Co₃Ni₅ [P2/m], neutral C at an interstitial site (Cᵢ), cell size N_atoms = 32
functional: DFT (r2SCAN)
largest atomic shift in the host crystal: 0.138 Å

In₈Te₂Se₃S₃ [Pm], neutral H at an interstitial site (Hᵢ), cell size N_atoms = 32
functional: r2SCAN+D3(BJ)
largest atomic shift in the host crystal: 0.371 Å

NaCuClI [P3m1], neutral Na interstitial, 36-atom cell
functional: DFT (PBEsol)
largest atomic shift in the host crystal: 2.350 Å

Ba₂CuAuO₄ [P4/mmm], neutral Cu self-interstitial (Cuᵢ), cell size N_atoms = 32
functional: DFT (r2SCAN)
largest atomic shift in the host crystal: 0.783 Å